Calculated properties

Crystal & Case & Theory & Remark & Result \\
\hline
polar o-Hf0.5Zr0.5O2 with 12.5% of the cations replaced by La and 3.12% of the O sites left vacant as compensation & (111) epitaxial film, biaxial strain of 0%, alloy modelled by one Hf14Zr14La4O62 SQS, spatially uniform switching by oxygen transit through the metal planes, via Pbcm & HSE06 on r²SCAN+rVV10 geometries & not checked against measurements; includes an atom's hop to another site & ferroelectric switching energy barrier 197.2 meV per formula unit \\
Ca-doped wurtzite ZnO with Ca on 8.33% of cation sites & ε = -1% (biaxial), (0001) film, Zn44Ca4O48 SQS supercell, collective wurtzite-to-wurtzite inversion via the layered-hexagonal geometry & DFT-LDA & not checked against measurements & ferroelectric switching energy barrier 285.7 meV per formula unit; reaction energy of polarization switching, E_final − E_initial, without dopant rearrangement 0.1 meV per formula unit; Ps along c (ΔP/2) 88.4 μC/cm2 \\
Sc- and H-doped o-ZrO2 (Pca2₁), Sc on 3.12% of cation sites and H on 1.56% of anion sites & zero pressure, single Zr31ScO63H SQS realization, lowest switching path found with all atoms free to move independently, 32 f.u. & HSE06 on r²SCAN+rVV10 geometries & not checked against measurements; its saddle is one of uniform reversal & ferroelectric switching energy barrier 39.8 meV per formula unit \\